DFT results

With SevenNet-l3i5 (machine-learned potential), we obtain for monoclinic Sc6Se5S [C2/m, monoclinic] a G_H of 28.84 GPa, an E_Hill of 76.99 GPa, a Poisson's ratio (Hill) of 0.335, a longitudinal sound velocity v_l (polycrystalline) of 4.926 km/s, an isotropic aggregate V_S of 2.456 km/s and a Debye temperature Θ_D from the average sound velocity of 301.4 K.

With PET-OMat-S (machine-learned potential), we obtain for Zr3Ti3FeSe2 [P31m] a G_H of 59.40 GPa, an E_Hill of 152.9 GPa, an elastic stiffness coefficient c11 of 196.3 GPa, an elastic stiffness coefficient c12 of 85.43 GPa, an elastic stiffness coefficient c13 of 80.63 GPa and an elastic stiffness coefficient c33 of 192.0 GPa.

Calculations on Sr4AlGa5 [Amm2] with PET-OMAD-S (machine-learned potential) yield a G_H of 21.62 GPa, an E_Hill of 53.53 GPa, a frequency of the highest optical mode at Γ in the computed cell of 276.9 cm^-1, a Poisson's ratio (Hill) of 0.238, a longitudinal sound velocity v_l (polycrystalline) of 3.775 km/s and an isotropic aggregate V_S of 2.213 km/s.

Calculations on tetragonal In2Se5 [I4/m, tetragonal] with PET-MAD-S 1.6 (machine-learned potential) yield a G_H of 15.00 GPa, an E_Hill of 36.25 GPa, an elastic stiffness coefficient c11 of 44.37 GPa, an elastic stiffness coefficient c12 of -3.93 GPa, an elastic stiffness coefficient c13 of 11.73 GPa and an elastic stiffness coefficient c33 of 72.63 GPa.